PBEsol ΔSCF on r²SCAN+rVV10 geometries run on dried a-SiO2 with strained, exposed Si atoms and 1.4 free OH groups per nm², Si atom (in Cl5Si2; bonded to 3 Cl and Si) of reacted Si2Cl6 (split into Cl5Si2 (on O) and Cl (on Si)), θ = 0.69 nm⁻² (remark: not checked against measurements; one small patch, and a learned potential made the glass; the surface is metastable, as it has a lower form; other products may be lower) finished: core-level Si 2p3/2 binding-energy shift (relative to Si bonded to 3 Cl and Si in gaseous Si2Cl6) = -0.51 eV